Calculations on a C atom (bonded to H and 2 N) of intact adsorbed imidazole on dehydrated amorphous SiO$_{2}$ with strained, exposed Si sites and 1.4 free OH/nm² (coverage = 0.69/nm2) with r²SCAN ΔSCF on r²SCAN+rVV10 geometries (remark: not checked against measurements; one small patch, and a learned potential made the glass; the surface is metastable, as it has a lower form) yield a core-level C 1s binding-energy shift (relative to C bonded to H and 2 N in gaseous imidazole) of 1.84 eV, an initial-state part of the C 1s shift (relative to C bonded to H and 2 N in gaseous imidazole) of 2.75 eV and a final-state (screening) part of the C 1s shift (relative to C bonded to H and 2 N in gaseous imidazole) of -0.91 eV. Calculations on a C atom (bonded to 3 H and C) of intact adsorbed EtCOOH on Ru(0001)-p(2×2)-O (θ = 1/4, hcp sites) (coverage = 0.99/nm2) with PBEsol ΔSCF on r²SCAN+rVV10 geometries (remark: not checked against measurements; the hole is probably overscreened in this small cell) yield a C 1s binding energy plus adsorbate-free surface work function, minus the 1s binding energy of C bonded to 3 H and C in gaseous propionic acid of -0.65 eV. Calculations on a C atom (in C2H3O2; bonded to 2 O and C) of reacted acetic acid (split into C2H3O2 (on Hf) and H (on O)) on hydroxylated monoclinic HfO2(-111), with 2.3 terminal OH and 2.3 bridging OH per nm² (coverage 0.76 per nm²) with r²SCAN ΔSCF on r²SCAN+rVV10 geometries (remark: not checked against measurements; other products may be lower; less sure, as electrons probably drifted into a level that the hole pulls down) yield a C 1s binding energy shift relative to C bonded to 2 O and C in gas-phase AcOH of -1.31 eV and a core-hole screening contribution to the C 1s binding energy shift with respect to C bound to 2 O and another C in gaseous AcOH of -1.97 eV. With PBEsol ΔSCF on r²SCAN+rVV10 geometries, we obtain for a C atom (in C2H5; bonded to 3 H and C; one of 2 alike) of reacted AlEt3 (split into C2H5Al (on O) and 2 × C2H5 (on Al)) on clean α-Al$_{2}$O$_{3}$(0001) surface (coverage = 0.73/nm2) (remark: not checked against measurements; other products may be lower) a C 1s binding energy shift relative to C bonded to 3 H and C in gas-phase AlEt3 of -1.60 eV.